Relaxed structures from a DFT study of these cases:
- F on N's site with added H near the interface of Al2O3 on GaN(0001)
- F on N's site near the interface of Al2O3 on GaN(0001)

They can include metastable forms and reference structures, such as a clean host or a free molecule. Learned potentials proposed many of the starting structures, and made any amorphous part.

A periodic cell (Al52FGa75H4N74O79, charge +1, net moment 1 μB), relaxed in r2SCAN:
285
Lattice="11.4785 0 0 -0.4415 11.47 0 -0.3313 -0.3754 23.6772" pbc="T T T"
N 7.865 5.493 0.035
N 0.796 10.089 0.03
N 8.74 2.454 0.104
N 2.534 3.993 0.062
N 10.946 4.779 0.099
N 6.967 8.551 0.148
N 6.543 0.172 0.225
N 0.339 1.685 0.183
N 4.761 6.255 0.153
N 3.913 9.37 0.173
N 1.689 7.058 0.26
N 10.043 7.831 0.287
N 9.156 10.887 0.28
Ga 5.163 1.481 0.663
Ga 2.162 2.185 0.688
Ga 7.356 3.734 0.664
Ga 4.317 4.462 0.737
Ga 1.22 5.211 0.747
Ga 2.548 10.625 0.729
Ga 8.302 0.731 0.842
Ga 10.473 3.003 0.751
Ga 9.579 6 0.788
Ga 6.566 6.746 0.76
Ga 3.514 7.577 0.767
Ga 0.331 8.369 0.802
Ga 5.678 9.83 0.812
Ga 10.965 11.337 0.789
Ga 8.684 9.085 0.879
N 5.186 1.439 2.659
N 2.114 2.192 2.665
N 10.504 2.968 2.71
N 7.399 3.728 2.67
N 4.308 4.488 2.71
N 1.228 5.235 2.708
N 9.621 6.015 2.746
N 6.541 6.785 2.726
N 3.468 7.564 2.722
N 2.539 10.614 2.701
N 10.955 11.368 2.735
N 8.29 0.69 2.771
N 0.358 8.327 2.767
N 8.73 9.09 2.805
N 5.654 9.854 2.754
Ga 1.695 7.027 3.12
Ga 3.436 0.929 3.334
Ga 5.646 3.21 3.325
Ga 2.558 3.957 3.348
Ga 4.784 6.262 3.344
Ga 3.876 9.365 3.345
Ga 6.511 0.187 3.357
Ga 0.354 1.693 3.35
Ga 8.727 2.482 3.359
Ga 10.937 4.742 3.363
Ga 7.849 5.493 3.353
Ga 10.053 7.799 3.394
Ga 6.961 8.568 3.397
Ga 0.798 10.118 3.406
Ga 9.179 10.884 3.394
F 2.077 6.642 5.072
N 6.517 0.184 5.309
N 3.431 0.91 5.297
N 0.344 1.7 5.313
N 8.736 2.468 5.319
N 5.646 3.219 5.289
N 2.553 3.936 5.317
N 10.943 4.749 5.324
N 7.873 5.506 5.308
N 4.805 6.274 5.307
N 10.035 7.818 5.341
N 6.956 8.587 5.343
N 3.862 9.355 5.304
N 0.767 10.13 5.347
N 9.177 10.886 5.344
Ga 5.186 1.443 5.949
Ga 4.326 4.485 5.93
Ga 11.372 -0.067 6.002
Ga 8.283 0.683 5.964
Ga 2.112 2.152 5.978
Ga 10.49 2.945 5.98
Ga 7.408 3.734 5.953
Ga 9.62 6.034 5.977
Ga 6.577 6.784 5.954
Ga 3.631 7.607 6.002
Ga 0.286 8.374 6.049
Ga 8.725 9.106 5.982
Ga 5.647 9.886 5.958
Ga 2.53 10.617 5.984
Ga 1.189 5.053 6.053
N 8.287 0.669 7.915
N 5.17 1.448 7.893
N 2.093 2.196 7.937
N 10.515 2.957 7.938
N 7.412 3.738 7.9
N 4.312 4.507 7.869
N 9.605 6.024 7.922
N 6.54 6.812 7.895
N 3.42 7.565 7.893
N 8.751 9.095 7.928
N 5.62 9.879 7.902
N 2.523 10.626 7.927
N -0.085 -0.086 7.954
N 1.218 5.255 7.96
N 0.314 8.338 7.997
Ga 8.732 2.45 8.549
Ga 5.637 3.227 8.51
Ga 4.776 6.284 8.505
Ga 6.968 8.618 8.525
Ga 6.507 0.203 8.561
Ga 3.422 0.929 8.593
Ga 0.343 1.673 8.642
Ga 2.585 3.964 8.564
Ga 10.884 4.748 8.602
Ga 7.839 5.523 8.568
Ga 1.655 7.069 8.569
Ga 10.037 7.791 8.617
Ga 3.855 9.375 8.557
Ga 0.779 10.106 8.645
Ga 9.186 10.882 8.592
N 5.629 3.253 10.431
N 4.777 6.32 10.416
N 6.482 0.249 10.504
N 3.396 0.925 10.543
N 8.738 2.452 10.482
N 2.599 3.975 10.51
N 7.811 5.532 10.525
N 1.693 7.03 10.547
N 6.982 8.667 10.452
N 3.847 9.373 10.485
N 9.212 10.888 10.535
N 0.342 1.638 10.631
N 10.873 4.745 10.561
N 10.056 7.752 10.559
N 0.797 10.027 10.597
Ga 1.223 5.218 11.011
Ga 7.39 3.718 11.057
Ga 4.378 4.555 11.08
Ga 6.509 6.869 11.081
Ga 3.483 7.585 11.094
Ga 8.764 9.114 11.111
Ga 5.629 9.923 11.069
Ga 8.273 0.67 11.186
Ga 5.144 1.521 11.176
Ga 2.12 2.21 11.215
Ga 10.471 2.927 11.155
Ga 2.535 10.614 11.223
Ga 9.528 6.02 11.293
Ga 0.333 8.239 11.259
Ga -0.518 11.276 11.318
H 8.296 0.614 12.718
O 1.104 5.038 12.838
O 6.585 7.39 12.84
O 4.785 1.944 12.945
O 7.316 3.369 12.877
O 4.779 4.784 12.914
O 3.88 7.507 12.89
O 9.071 8.969 12.934
O 5.332 9.999 12.879
O 1.832 2.46 13.047
O 10.393 3.009 13.084
O 9.03 6.131 13.141
O -0.253 10.718 13.108
O 2.556 10.838 13.099
O 0.226 7.858 13.161
Al 5.604 3.312 13.748
Al 8.142 7.675 13.676
Al 0.508 3.6 13.797
Al 5.296 8.386 13.813
Al 8.725 2.905 13.893
Al 4.03 6.066 13.922
Al 0.841 6.387 13.943
Al 4.166 10.899 13.944
Al 10.569 9.208 14.082
Al 1.133 11.143 14.319
Al 2.843 2.406 14.527
O 8.655 1.331 14.752
O -0.286 5.236 14.828
O 2.43 6.199 14.762
Al 9.342 5.736 14.92
O 6.965 8.625 14.86
O 5.536 0.476 15.011
O 4.118 3.608 14.992
O 4.251 9.424 14.974
O 5.083 6.86 15.065
O 9.649 7.625 15.105
O 3.046 0.748 15.219
O 0.422 0.786 15.19
O 6.652 2.981 15.227
O 8.977 4.019 15.19
O 0.712 9.622 15.234
O 9.443 10.25 15.229
Al 10.146 0.507 15.377
O 1.361 3.152 15.36
Al 7.025 1.176 15.593
O 7.532 5.947 15.655
Al 7.958 9.645 15.95
Al 6.502 7.321 16.131
Al 7.459 4.226 16.29
Al 4.5 0.846 16.499
Al 2.426 6.501 16.508
Al 0.626 1.988 16.641
Al -0.148 5.079 16.632
O 7.251 11.099 16.563
Al 4.339 3.97 16.722
Al 4.075 9.165 16.664
O 10.323 1.465 16.842
O 0.745 6.527 16.886
O 2.596 8.222 16.852
Al 0.976 9.088 16.89
O 9.736 5.827 16.967
Al 9.62 7.613 17.023
O 7.97 8.275 17.089
O 6.144 1.448 17.209
O 3.808 2.374 17.273
O 5.917 4.533 17.364
O 3.222 5.218 17.419
O 5.329 8.059 17.353
O 10.765 8.905 17.438
O 0.014 3.577 17.516
O 3.978 10.759 17.461
O 8.497 3.826 17.777
Al 9.539 2.458 18.035
Al 7.137 0.372 18.081
O 1.509 1.407 18.128
O 1.555 9.856 18.473
Al 9.058 5.364 18.7
O 8.485 1.186 18.767
Al 3.291 2.319 18.959
O 9.697 7.222 19.01
Al 5.071 7.679 19.065
Al 10.269 9.31 19.115
Al 1.531 -0.02 19.203
Al 5.889 4.637 19.19
O 5.903 10.795 19.253
O -0.631 11.026 19.307
Al 0.309 3.466 19.381
O 2.137 3.678 19.366
Al 2.923 5.324 19.371
O 4.645 6.012 19.43
O 3.747 8.814 19.436
O 8.681 10.124 19.363
Al 4.09 10.657 19.357
O 10.555 2.201 19.5
O 10.696 4.955 19.478
O 1.667 6.644 19.455
O 3.392 0.604 19.599
Al 1.941 8.448 19.647
Al 9.86 0.502 19.68
O 4.807 3.269 19.663
O 7.529 5.213 19.703
Al -0.197 6.67 19.82
O 6.499 8.093 19.939
Al 7.11 9.688 19.864
O 0.112 8.509 20.082
O 1.579 -0.28 21.137
O 6.725 2.066 21.343
O 0.533 3.609 21.311
O 3.038 5.141 21.302
O 3.982 10.627 21.323
O 9.326 0.629 21.414
Al 5.239 2.93 21.538
O 5.807 4.759 21.529
O 2.038 8.647 21.472
O 3.412 2.281 21.551
O 8.95 3.851 21.571
Al 7.599 5.128 21.638
O 10.792 6.324 21.566
O 7.237 9.758 21.637
Al 3.167 0.456 21.666
O 8.02 6.916 21.726
O 4.832 7.639 21.745
O 10.024 9.262 21.743
Al 2.237 3.635 21.841
Al 0.473 9.592 21.751
Al 8.342 2.126 21.889
Al 10.599 4.516 21.881
Al 6.633 8.067 21.881
Al 4.484 5.89 21.961
Al 3.669 9.005 21.989
Al 9.626 7.526 22.134
Al 8.762 10.477 22.136
H -0.014 1.286 22.839
H 6.247 -0.229 22.88
H 1.347 6.716 22.915
N 3.095 0.506 23.647
N 5.264 2.861 23.649

A periodic cell (Al52FGa75H4N74O79), relaxed in r2SCAN:
285
Lattice="11.4785 0 0 -0.4415 11.47 0 -0.3313 -0.3754 23.6772" pbc="T T T"
N 7.897 5.499 0.033
N 0.815 10.081 0.047
N 8.769 2.465 0.111
N 2.541 4.019 0.097
N 4.791 6.257 0.128
N 6.995 8.559 0.139
N 6.567 0.189 0.217
N 0.359 1.689 0.199
N 10.992 4.796 0.15
N 1.72 7.069 0.245
N 3.939 9.394 0.151
N 10.084 7.834 0.31
N 9.179 10.893 0.284
Ga 5.181 1.49 0.668
Ga 2.178 2.204 0.709
Ga 7.379 3.743 0.67
Ga 4.337 4.476 0.74
Ga 2.568 10.632 0.732
Ga 8.325 0.739 0.846
Ga 10.501 3.015 0.777
Ga 1.26 5.273 0.849
Ga 9.604 6.007 0.819
Ga 6.587 6.753 0.754
Ga 3.535 7.587 0.751
Ga 5.701 9.841 0.801
Ga 10.99 11.335 0.802
Ga 0.389 8.346 0.874
Ga 8.713 9.086 0.886
N 3.566 7.598 2.647
N 5.2 1.447 2.659
N 2.126 2.213 2.683
N 10.524 2.982 2.728
N 7.413 3.733 2.673
N 4.325 4.491 2.704
N 6.583 6.787 2.71
N 5.694 9.878 2.734
N 2.554 10.63 2.698
N 10.973 11.373 2.749
N 8.311 0.7 2.773
N 1.273 5.319 2.803
N 9.645 6.017 2.772
N 0.421 8.302 2.821
N 8.755 9.093 2.807
Ga 3.446 0.938 3.334
Ga 5.653 3.219 3.328
Ga 4.813 6.277 3.318
Ga 3.914 9.378 3.327
Ga 6.528 0.196 3.359
Ga 0.367 1.7 3.359
Ga 8.741 2.491 3.365
Ga 2.563 3.994 3.361
Ga 10.981 4.761 3.398
Ga 7.869 5.5 3.364
Ga 10.097 7.806 3.397
Ga 6.976 8.572 3.384
Ga 0.816 10.1 3.399
Ga 9.193 10.887 3.397
Ga 1.88 7.103 3.533
N 6.507 0.178 5.31
N 3.417 0.917 5.297
N 0.338 1.691 5.325
N 8.699 2.446 5.323
N 5.627 3.215 5.291
N 2.532 3.958 5.334
N 7.851 5.507 5.317
N 4.797 6.263 5.273
N 9.967 7.829 5.349
N 6.927 8.587 5.328
N 3.877 9.386 5.279
N 10.876 4.669 5.353
N 0.764 10.112 5.356
N 9.169 10.883 5.352
Ga 3.339 7.532 5.695
Ga 5.178 1.439 5.944
Ga 4.313 4.506 5.921
F 0.864 6.797 5.91
Ga 6.524 6.79 5.94
Ga 5.608 9.866 5.948
Ga 11.364 -0.06 6.005
Ga 8.258 0.67 5.966
Ga 2.108 2.151 5.985
Ga 10.442 2.904 5.989
Ga 7.387 3.733 5.951
Ga 9.6 6.015 5.981
Ga 8.662 9.108 5.975
Ga 2.547 10.604 5.968
Ga 1.112 4.942 6.128
Ga 0.088 8.51 6.12
N 3.347 7.543 7.762
N 8.261 0.653 7.92
N 5.153 1.441 7.893
N 2.077 2.174 7.946
N 7.394 3.728 7.904
N 4.289 4.494 7.866
N 9.585 6.012 7.933
N 6.509 6.807 7.887
N 8.725 9.087 7.929
N 5.593 9.865 7.896
N 2.503 10.615 7.917
N -0.104 -0.099 7.96
N 10.483 2.928 7.954
N 1.182 5.179 8.036
N 0.28 8.349 8.012
Ga 4.71 6.308 8.434
Ga 5.615 3.224 8.504
Ga 1.634 7.037 8.527
Ga 6.937 8.608 8.514
Ga 3.816 9.313 8.487
Ga 6.477 0.183 8.555
Ga 3.41 0.907 8.588
Ga 0.324 1.661 8.647
Ga 8.702 2.431 8.556
Ga 2.575 3.936 8.585
Ga 10.847 4.719 8.627
Ga 7.805 5.521 8.559
Ga 10.005 7.779 8.627
Ga 9.162 10.871 8.59
Ga 0.77 10.104 8.656
N 5.611 3.245 10.431
N 4.744 6.318 10.373
N 6.958 8.661 10.445
N 3.819 9.351 10.445
N 6.456 0.238 10.501
N 3.381 0.911 10.543
N 8.715 2.437 10.493
N 2.588 3.957 10.531
N 7.783 5.527 10.523
N 1.663 7.016 10.528
N 9.192 10.878 10.536
N 0.325 1.627 10.641
N 10.84 4.73 10.586
N 10.031 7.743 10.566
N 0.779 10.019 10.603
Ga 1.202 5.205 11
Ga 5.591 9.909 11.046
Ga 7.37 3.711 11.053
Ga 4.364 4.558 11.064
Ga 6.472 6.865 11.058
Ga 3.454 7.571 11.072
Ga 8.737 9.106 11.107
Ga 8.245 0.653 11.188
Ga 5.125 1.515 11.174
Ga 2.108 2.195 11.221
Ga 10.45 2.911 11.164
Ga 0.315 8.225 11.248
Ga 2.525 10.595 11.209
Ga 9.499 6.01 11.295
Ga -0.538 11.264 11.317
H 8.264 0.587 12.721
O 1.1 5.027 12.836
O 6.556 7.386 12.825
O 7.308 3.369 12.879
O 4.771 4.784 12.905
O 3.855 7.497 12.876
O 9.049 8.959 12.932
O 5.295 9.993 12.863
O 4.774 1.942 12.951
O 1.824 2.446 13.055
O 10.386 2.998 13.095
O 9.008 6.128 13.147
O -0.274 10.704 13.106
O 2.54 10.834 13.089
O 0.213 7.849 13.158
Al 5.599 3.314 13.745
Al 8.111 7.666 13.662
Al 0.505 3.591 13.799
Al 5.268 8.384 13.799
Al 8.717 2.908 13.896
Al 4.015 6.061 13.914
Al 0.833 6.378 13.936
Al 4.148 10.905 13.944
Al 10.552 9.189 14.078
Al 1.12 11.134 14.301
Al 2.847 2.403 14.527
O 8.654 1.332 14.752
O -0.293 5.233 14.827
O 2.418 6.199 14.764
Al 9.335 5.743 14.924
O 6.952 8.622 14.851
O 5.541 0.468 15.009
O 4.118 3.614 14.992
O 4.236 9.424 14.972
O 5.069 6.861 15.055
O 9.655 7.629 15.106
O 3.056 0.743 15.212
O 0.419 0.786 15.171
O 6.649 2.981 15.228
O 8.974 4.022 15.192
O 0.711 9.625 15.232
O 9.437 10.243 15.221
Al 10.144 0.499 15.368
O 1.362 3.149 15.366
Al 7.026 1.175 15.592
O 7.52 5.946 15.648
Al 7.952 9.64 15.942
Al 6.49 7.319 16.123
Al 7.462 4.224 16.297
Al 4.507 0.845 16.499
Al 2.418 6.494 16.513
Al 0.625 1.97 16.633
Al -0.164 5.06 16.633
O 7.256 11.098 16.561
Al 4.354 3.973 16.724
Al 4.066 9.162 16.664
O 10.328 1.428 16.845
O 0.747 6.483 16.917
O 2.582 8.22 16.851
Al 0.981 9.118 16.892
O 9.726 5.832 16.954
Al 9.624 7.62 17.027
O 7.968 8.272 17.08
O 6.152 1.445 17.208
O 3.821 2.376 17.272
O 5.324 8.056 17.348
O 5.93 4.531 17.377
O 3.245 5.227 17.415
O 10.775 8.912 17.437
O -0.03 3.544 17.504
O 3.981 10.759 17.46
O 8.511 3.823 17.776
Al 9.58 2.469 18.026
Al 7.158 0.38 18.082
O 1.515 1.393 18.108
O 1.566 9.867 18.476
Al 9.072 5.368 18.695
O 8.505 1.201 18.762
Al 3.306 2.331 18.962
O 9.707 7.231 18.999
Al 5.084 7.685 19.069
Al 10.28 9.311 19.122
Al 1.541 -0.011 19.21
Al 5.907 4.641 19.212
O 5.916 10.804 19.25
O 2.138 3.685 19.329
O 8.692 10.131 19.348
O -0.619 11.027 19.317
Al 0.317 3.479 19.39
O 10.725 4.973 19.433
Al 2.936 5.326 19.372
O 4.66 6.018 19.433
O 3.759 8.824 19.429
Al 4.1 10.669 19.358
O 10.577 2.203 19.509
O 1.69 6.651 19.461
O 3.397 0.619 19.596
Al 1.952 8.455 19.648
Al 9.872 0.509 19.68
O 4.816 3.271 19.667
O 7.555 5.215 19.706
Al -0.182 6.673 19.813
O 6.521 8.099 19.927
Al 7.125 9.697 19.861
O 0.125 8.507 20.078
O 1.591 -0.273 21.145
O 6.757 2.095 21.34
O 0.555 3.635 21.315
O 3.06 5.135 21.296
O 3.994 10.646 21.311
O 9.34 0.633 21.415
O 5.835 4.769 21.509
O 2.056 8.662 21.465
O 3.415 2.298 21.558
Al 5.259 2.94 21.553
O 8.996 3.863 21.587
Al 7.634 5.135 21.648
O 10.806 6.319 21.56
O 7.258 9.766 21.631
Al 3.175 0.471 21.679
O 8.052 6.927 21.727
O 4.854 7.651 21.727
O 10.044 9.265 21.745
Al 0.493 9.595 21.774
Al 8.373 2.14 21.899
Al 2.249 3.654 21.887
Al 10.637 4.526 21.946
Al 4.506 5.898 21.947
Al 6.659 8.073 21.882
Al 3.689 9.021 21.981
Al 8.782 10.481 22.143
Al 9.659 7.528 22.159
H 6.272 -0.204 22.873
H 0.006 1.291 22.855
H 1.341 6.705 22.903
N 5.284 2.87 23.643
N 3.109 0.523 23.652

A periodic cell (Al52FGa75H4N74O79, charge +1, net moment 1 μB), relaxed in r2SCAN:
285
Lattice="11.4785 0 0 -0.4415 11.47 0 -0.3313 -0.3754 23.6772" pbc="T T T"
N 7.86 5.496 0.041
N 0.792 10.096 0.028
N 8.735 2.456 0.107
N 2.53 3.998 0.067
N 10.942 4.783 0.106
N 6.96 8.554 0.15
N 6.537 0.173 0.228
N 0.335 1.69 0.185
N 4.752 6.261 0.162
N 3.906 9.368 0.181
N 1.681 7.062 0.263
N 10.034 7.832 0.286
N 9.152 10.889 0.282
Ga 5.159 1.484 0.667
Ga 2.159 2.189 0.689
Ga 7.352 3.737 0.668
Ga 4.314 4.466 0.74
Ga 2.545 10.628 0.732
Ga 8.297 0.732 0.843
Ga 10.468 3.007 0.755
Ga 1.215 5.217 0.755
Ga 9.573 6.002 0.793
Ga 6.558 6.75 0.766
Ga 3.501 7.578 0.785
Ga 0.322 8.375 0.794
Ga 5.67 9.831 0.818
Ga 10.96 11.342 0.787
Ga 8.677 9.087 0.879
N 5.184 1.442 2.663
N 2.111 2.199 2.668
N 10.499 2.969 2.713
N 7.394 3.73 2.674
N 4.306 4.492 2.711
N 1.22 5.242 2.717
N 6.531 6.789 2.73
N 0.34 8.343 2.748
N 2.541 10.62 2.705
N 10.952 11.375 2.736
N 8.286 0.691 2.773
N 9.616 6.016 2.754
N 3.445 7.564 2.75
N 8.72 9.093 2.806
N 5.647 9.855 2.757
Ga 1.664 7.04 3.141
Ga 3.435 0.935 3.336
Ga 0.351 1.699 3.349
Ga 5.641 3.214 3.33
Ga 2.555 3.968 3.34
Ga 6.507 0.187 3.364
Ga 8.721 2.482 3.363
Ga 10.929 4.739 3.379
Ga 7.838 5.497 3.357
Ga 4.773 6.266 3.36
Ga 10.043 7.804 3.384
Ga 6.952 8.57 3.401
Ga 3.874 9.368 3.373
Ga 0.798 10.123 3.384
Ga 9.175 10.887 3.393
F 1.113 6.869 5.103
N 6.521 0.188 5.314
N 3.426 0.926 5.3
N 0.349 1.695 5.314
N 8.726 2.461 5.321
N 5.637 3.225 5.294
N 2.546 3.978 5.307
N 10.915 4.71 5.341
N 7.859 5.51 5.311
N 4.791 6.284 5.311
N 10.023 7.816 5.343
N 6.955 8.589 5.346
N 3.889 9.377 5.321
N 0.788 10.108 5.335
N 9.185 10.882 5.346
Ga 4.324 4.507 5.937
Ga 11.381 -0.065 5.996
Ga 8.283 0.68 5.967
Ga 5.189 1.448 5.952
Ga 2.112 2.172 5.977
Ga 10.477 2.928 5.986
Ga 7.402 3.734 5.955
Ga 9.606 6.016 5.976
Ga 6.555 6.793 5.96
Ga 3.508 7.589 5.993
Ga 8.709 9.106 5.982
Ga 5.648 9.886 5.97
Ga 2.558 10.621 5.986
Ga 1.167 5.054 6.056
Ga 0.192 8.453 6.054
N -0.067 -0.1 7.948
N 8.3 0.667 7.917
N 5.179 1.448 7.897
N 2.1 2.201 7.934
N 10.522 2.946 7.944
N 7.42 3.736 7.904
N 4.319 4.511 7.875
N 9.614 6.017 7.921
N 6.555 6.812 7.901
N 3.461 7.582 7.94
N 0.35 8.307 7.945
N 8.771 9.089 7.929
N 5.642 9.885 7.913
N 2.539 10.627 7.928
N 1.22 5.256 7.961
Ga 5.642 3.229 8.512
Ga 4.792 6.291 8.513
Ga 6.982 8.616 8.532
Ga 6.519 0.205 8.567
Ga 3.43 0.932 8.594
Ga 0.354 1.666 8.642
Ga 8.738 2.447 8.554
Ga 2.592 3.968 8.565
Ga 10.891 4.74 8.605
Ga 7.847 5.521 8.57
Ga 1.702 7.058 8.572
Ga 10.054 7.778 8.61
Ga 3.88 9.379 8.566
Ga 0.803 10.094 8.636
Ga 9.198 10.879 8.59
N 5.637 3.253 10.434
N 4.792 6.316 10.426
N 6.494 0.251 10.51
N 3.403 0.926 10.543
N 8.746 2.45 10.486
N 2.607 3.975 10.512
N 7.823 5.531 10.527
N 1.703 7.029 10.549
N 10.075 7.751 10.55
N 6.996 8.665 10.458
N 3.861 9.381 10.497
N 9.225 10.886 10.531
N 0.352 1.634 10.631
N 10.882 4.741 10.563
N 0.808 10.017 10.586
Ga 1.231 5.218 11.014
Ga 7.397 3.717 11.06
Ga 4.387 4.554 11.085
Ga 6.521 6.867 11.088
Ga 3.499 7.587 11.093
Ga 8.778 9.112 11.107
Ga 5.643 9.925 11.077
Ga 8.286 0.668 11.189
Ga 5.153 1.521 11.178
Ga 2.129 2.211 11.218
Ga 10.479 2.923 11.157
Ga 2.545 10.614 11.224
Ga 9.539 6.018 11.292
Ga 0.347 8.235 11.264
Ga -0.506 11.271 11.312
H 8.322 0.606 12.721
O 1.108 5.037 12.84
O 6.593 7.388 12.845
O 4.792 1.941 12.946
O 7.321 3.367 12.879
O 4.781 4.781 12.921
O 3.887 7.509 12.893
O 9.083 8.965 12.93
O 5.346 10.001 12.887
O 1.837 2.461 13.05
O 10.398 3.007 13.086
O 9.039 6.132 13.14
O -0.241 10.714 13.101
O 2.562 10.84 13.099
O 0.234 7.857 13.163
Al 8.15 7.677 13.678
Al 5.606 3.31 13.752
Al 0.51 3.6 13.8
Al 5.302 8.386 13.817
Al 8.729 2.904 13.895
Al 4.035 6.069 13.924
Al 0.846 6.385 13.947
Al 4.173 10.899 13.945
Al 10.576 9.208 14.082
Al 1.138 11.145 14.319
Al 2.843 2.406 14.534
O 8.655 1.332 14.755
O -0.283 5.235 14.829
O 2.435 6.2 14.765
Al 9.346 5.736 14.92
O 6.97 8.626 14.862
O 5.536 0.477 15.015
O 4.12 3.603 14.996
O 4.253 9.424 14.976
O 5.088 6.861 15.068
O 9.653 7.625 15.105
O 3.044 0.749 15.223
O 0.42 0.788 15.186
O 6.654 2.982 15.23
O 8.981 4.019 15.191
O 0.714 9.625 15.235
O 9.445 10.249 15.226
Al 10.146 0.507 15.378
O 1.36 3.153 15.364
Al 7.025 1.178 15.597
O 7.536 5.948 15.655
Al 7.962 9.647 15.952
Al 6.506 7.322 16.134
Al 7.462 4.227 16.291
Al 4.5 0.847 16.502
Al 2.428 6.501 16.511
Al 0.625 1.985 16.642
Al -0.148 5.075 16.634
O 7.254 11.1 16.566
Al 4.341 3.969 16.725
Al 4.075 9.165 16.665
O 10.325 1.458 16.846
O 0.747 6.519 16.889
O 2.595 8.223 16.854
Al 0.978 9.094 16.892
O 9.738 5.827 16.968
Al 9.622 7.613 17.024
O 7.973 8.276 17.091
O 6.145 1.449 17.212
O 3.809 2.374 17.277
O 5.918 4.534 17.365
O 3.224 5.217 17.421
O 5.331 8.06 17.355
O 10.768 8.905 17.438
O 0.006 3.572 17.518
O 3.977 10.76 17.464
O 8.498 3.826 17.779
Al 9.545 2.46 18.036
Al 7.138 0.374 18.085
O 1.51 1.406 18.128
O 1.555 9.858 18.476
Al 9.058 5.364 18.701
O 8.486 1.19 18.769
Al 3.289 2.321 18.963
O 9.696 7.224 19.011
Al 5.069 7.68 19.067
Al 10.267 9.31 19.116
Al 1.529 -0.018 19.206
Al 5.888 4.64 19.191
O 5.902 10.798 19.256
O -0.633 11.026 19.309
Al 0.307 3.468 19.386
O 2.134 3.679 19.367
Al 2.923 5.325 19.373
O 4.644 6.014 19.43
O 3.745 8.815 19.436
O 8.679 10.126 19.364
Al 4.089 10.658 19.36
O 10.556 2.201 19.505
O 10.695 4.957 19.478
O 1.666 6.645 19.458
O 3.392 0.607 19.603
Al 1.94 8.449 19.65
Al 9.859 0.504 19.682
O 4.804 3.273 19.666
O 7.527 5.213 19.706
Al -0.198 6.671 19.823
O 6.496 8.095 19.942
Al 7.108 9.69 19.867
O 0.11 8.511 20.083
O 1.577 -0.276 21.138
O 6.722 2.072 21.345
O 0.53 3.613 21.316
O 3.036 5.143 21.306
O 3.979 10.627 21.328
O 9.322 0.631 21.417
Al 5.235 2.936 21.542
O 5.802 4.765 21.536
O 2.034 8.649 21.475
O 3.408 2.285 21.554
O 8.948 3.854 21.576
Al 7.595 5.13 21.641
O 10.787 6.326 21.567
O 7.234 9.76 21.639
Al 3.165 0.459 21.668
O 8.014 6.917 21.728
O 4.827 7.642 21.748
O 10.021 9.263 21.744
Al 2.234 3.639 21.846
Al 0.47 9.595 21.751
Al 8.339 2.129 21.892
Al 10.596 4.519 21.887
Al 6.627 8.069 21.884
Al 4.478 5.894 21.97
Al 3.664 9.006 21.997
Al 9.62 7.527 22.133
Al 8.758 10.479 22.138
H -0.018 1.293 22.841
H 6.24 -0.23 22.883
H 1.349 6.717 22.918
N 3.092 0.51 23.65
N 5.259 2.864 23.652
